1. α-AlF3 in R-3c, Bi on Al's site: DD-RSH-CAM nearest-neighbor Bi-F distance (charge state +2) 1.92 Å, Δr(Bi) from the lattice site, q = +2 0.00 Å, nearest-neighbor Bi-F distance (charge state +1) 2.03 Å, Δr(Bi) from the lattice site, q = +1 0.00 Å, nearest-neighbor Bi-F distance (charge state 0) 2.15 Å, Δr(Bi) from the lattice site, q = 0 0.02 Å